Simulation summary

crystal & case & method & remark & Cu 2p3/2 binding energy (referenced to the Fermi level, calibrated to one measured line) [eV] & ΔBE(Cu 2p3/2) vs. the substrate peak [eV] \\
\hline
bare Cu(111) & surface Cu atom (bonded to 9 Cu, and to N of the adsorbate; 0.3 Å above the adsorbate-free surface's top heavy atom; one of 2 alike) beside intact adsorbed Zr(NMe2)4, coverage 0.67 per nm² & RPBE ΔSCF on r2SCAN+rVV10 geometries & its lab check passed, but had no case like this & 932.60 & -0.21 \\